In3SbPAs (P3m1) was studied in PET-OMAD-S+D3(BJ) (machine-learned potential) (remark: doubtful: the cell and its end members may not have kept one structure), where its ΔH_mix relative to In₃P₂As (P3m1) and In₃Sb₂As (P3m1) equals 22.44 meV atom⁻¹.